At the DFT-HSE06 level, Y3PdZn2 in P4/mmm shows an electronic DOS in a window of about ±0.2 eV centered on the Fermi energy of 0.522 states/eV per atom, a shear modulus (VRH average) of 35.50 GPa, an E_VRH of 90.85 GPa, an elastic stiffness coefficient c11 of 113.5 GPa, an elastic stiffness coefficient c12 of 51.10 GPa and an elastic stiffness coefficient c13 of 47.12 GPa.